## Al4BAs5 [No. 160], neutral aluminum vacancy (V_Al) (site 3 of 4), relative to the pure elements, supercell of 40 atoms
DFT (LDA) results
remark: doubtful: it includes the strain energy of another functional's geometry
defect formation enthalpy ΔH_f: 3.57 eV

## Cd5S2SeTe2 [No. 8], neutral sulfur vacancy (V_S) (site 2 of 2), supercell of 30 atoms
DFT-PBEsol results
computed largest E_g near the Fermi energy: 0.466 eV
computed ε(lowest unoccupied) − ε(highest occupied): 0.466 eV